Simulation summary

C6H12Ga4O18P6 (space group P-1), (10-1) surface, ending in half a plane of O over half a plane of H, half a plane of H, half a plane of O and CO
functional: r2SCAN+rVV10
specific surface energy: 0.79 J m-2

(0 0 1)-oriented NaAuIn$_2$ surface (space group Cmcm, #63), outermost layer half a plane of NaAu, subsurface In
functional: r²SCAN
specific surface energy: 0.77 J m-2

(10$\bar{1}$1)-oriented iridium trioxide surface (space group R$\bar{3}$c, #167), outermost layer half a plane of O, subsurface O and Ir
functional: r²SCAN
specific surface energy: 1.19 J m-2

(0001)-oriented TiMoC$_2$ surface (space group R$\bar{3}$m, #166), outermost layer half a plane of Ti, subsurface C
functional: r²SCAN
specific surface energy: 3.55 J m-2

(1 0 0)-oriented Cu$_2$Ru$_3$O$_8$ surface (space group C2/m, #12), outermost layer Cu, subsurface 3 O
functional: r²SCAN
specific surface energy: 0.41 J m-2

(1 0 $\bar{1}$)-oriented LiBrO$_4$·H$_2$O surface (space group C2/c, #15), outermost layer O, subsurface BrO$_2$H
functional: r²SCAN
specific surface energy: 0.22 J m-2

(0 0 1)-oriented magnesium tungstate surface (space group P2/c, #13), outermost layer O, subsurface O and MgW
functional: r²SCAN
specific surface energy: 0.62 J m-2

(0 1 0)-oriented Ca$_4$MgS$_5$ surface (space group Immm, #71), outermost layer Ca$_4$MgS$_5$, subsurface Ca$_4$MgS$_5$
functional: r²SCAN
specific surface energy: 0.48 J m-2

SrAu2Al3 (space group C2/m), (11-3) surface, ending in Au over Al
functional: r²SCAN
specific surface energy: 0.90 J m-2

(0 0 1)-oriented Mn$_5$SiB$_2$ surface (space group I4/mcm, #140), outermost layer half a plane of Si, subsurface 2 Mn
functional: r²SCAN
specific surface energy: 2.12 J m-2

(1 0 0)-oriented orthorhombic distrontium germanide surface, outermost layer Sr, subsurface Sr and 2 Ge
functional: r²SCAN
specific surface energy: 0.62 J m-2

SmAg2Si2 (space group I4/mmm), (101) surface, ending in half a plane of Sm over Ag
functional: r²SCAN
specific surface energy: 1.37 J m-2

(0001)-oriented MoNiP$_8$ surface (space group P$\bar{3}$1c, #163), outermost layer half a plane of Ni, subsurface P
functional: r²SCAN
specific surface energy: 1.04 J m-2

(1 0 0)-oriented Sr$_3$YMg$_4$ surface (space group P4/mmm, #123), outermost layer half a plane of Mg, subsurface Sr$_3$Y
functional: r²SCAN
specific surface energy: 0.72 J m-2

(0 1 0)-oriented Y$_4$GaCBi surface (space group Cmcm, #63), outermost layer Y, subsurface Y and Bi
functional: r²SCAN
specific surface energy: 0.61 J m-2

AgZnNiF6 (space group C2/c), (011) surface, ending in F over 2 F
functional: r2SCAN+U
specific surface energy: 0.48 J m-2

(0 0 1)-oriented NbRuP surface (space group Pnma, #62), outermost layer Ru, subsurface P
functional: r²SCAN
specific surface energy: 2.50 J m-2

(1 5 0)-oriented V$_2$MoO$_8$ surface (space group Cmm2, #35), outermost layer half a plane of O, subsurface O
functional: r2SCAN+rVV10
specific surface energy: 0.51 J m-2

(0 1 0)-oriented Ba$_3$Mg$_2$As$_4$ surface (space group C2/m, #12), outermost layer Ba$_3$Mg$_2$As$_4$, subsurface Ba$_3$Mg$_2$As$_4$
functional: r2SCAN+rVV10
specific surface energy: 0.92 J m-2

(11$\bar{2}$0)-oriented Gd$_6$IrO$_{12}$ surface (space group R$\bar{3}$, #148), outermost layer Gd, subsurface O
functional: r²SCAN
specific surface energy: 1.24 J m-2

NaNd3GeS7 (space group P63), (11-20) surface, ending in half a plane of Na2Ge2S2 over 2 S
functional: r²SCAN
specific surface energy: 0.83 J m-2

VO2(B) (space group C2/m), (010) surface, ending in VO2 over VO2
functional: r²SCAN
specific surface energy: 0.83 J m-2

MnCrSnO6 (space group P42nm), (110) surface, ending in 2 O over O
functional: r2SCAN+U
specific surface energy: 1.00 J m-2

(1 0 0)-oriented Mg$_4$RhCu surface (space group I422, #97), outermost layer half a plane of RhCu, subsurface 2 Mg
functional: r²SCAN
specific surface energy: 1.31 J m-2